Calculations on a 5-layer stack of WSe2 in AbA BcB CbC BcB CaC stacking (stacking listed bottom to top, anions in uppercase) with HSE06 on r²SCAN+rVV10 geometries (remark: not checked against measurements) yield an average electrostatic potential at the atoms of layer 2 relative to those of layer 1 (layers numbered from the bottom) of -36.4 mV, an average electrostatic potential at the atoms of layer 3 relative to those of layer 2 (layers numbered from the bottom) of -0.5 mV, an average electrostatic potential at the atoms of layer 4 relative to those of layer 3 (layers numbered from the bottom) of -0.6 mV and an average electrostatic potential at the atoms of layer 5 relative to those of layer 4 (layers numbered from the bottom) of -51.2 mV.
Calculations on a 5-layer stack of WS2 in AbA BcB CaC AbA CaC stacking (sites lettered from the bottom, anions in capitals) with HSE06 on r²SCAN+rVV10 geometries (remark: not checked against measurements) yield an average electrostatic potential at the atoms of layer 2 relative to those of layer 1 (layers numbered from the bottom) of -41.7 mV, an average electrostatic potential at the atoms of layer 3 relative to those of layer 2 (layers numbered from the bottom) of -49.3 mV, an average electrostatic potential at the atoms of layer 4 relative to those of layer 3 (layers numbered from the bottom) of -49.2 mV and an average electrostatic potential at the atoms of layer 5 relative to those of layer 4 (layers numbered from the bottom) of 41.2 mV.
With HSE06 on r²SCAN+rVV10 geometries, we obtain for a 3-layer stack of WSi2N4 in AbBcBbA BcCaCcB CaAbAaC stacking (stacking listed bottom to top, anions in uppercase) (remark: not checked against measurements) an average electrostatic potential at the atoms of layer 2 relative to those of layer 1 (layers numbered from the bottom) of 131.6 mV and an average electrostatic potential at the atoms of layer 3 relative to those of layer 2 (layers numbered from the bottom) of 124.3 mV.
With HSE06 on r²SCAN+rVV10 geometries, we obtain for a 4-layer stack of InSe in AbbA BccB CbbC AccA stacking (stacking listed bottom to top, anions in uppercase) (remark: not checked against measurements) an average electrostatic potential at the atoms of layer 2 relative to those of layer 1 (layers numbered from the bottom) of 12.7 mV, an average electrostatic potential at the atoms of layer 3 relative to those of layer 2 (layers numbered from the bottom) of 0.0 mV and an average electrostatic potential at the atoms of layer 4 relative to those of layer 3 (layers numbered from the bottom) of -12.7 mV.